Computed values

Within r2SCAN with HSE06 band edges, V_Li in PbLi₈O₆ in R-3, No. 148 (18f site at (0.02, 0.37, 0.88)) (remark: further charges may be stable) is found to have a transition level above valence band (0/-1) of 1.15 eV and a transition level below conduction band (0/-1) of 2.94 eV.